Calculated properties

1. In2AuCu in Cmmm: LDA (remark: doubtful: it includes the strain energy of another functional's geometry) heat of formation -0.03 eV atom⁻¹
2. Zn6Te2S3Se in Pmm2: GGA-PBEsol cell volume per atom 22.4 Å^3/atom
3. TaNb2AlCN3 in Pmm2: r²SCAN ρ 8.960 g/cm³, average nearest-neighbour interatomic distance 2.127 angstrom, unit-cell parameter a 3.045 angstrom, b 4.362 angstrom, cell parameter along the c axis 6.248 angstrom, mean separation ⟨d⟩ between niobium and its 6 closest neighbors 2.185 angstrom
4. GaAlCu2O4 in P-3m1: GGA-PBE unit-cell parameter a 2.951 angstrom, cell parameter along the c axis 11.50 angstrom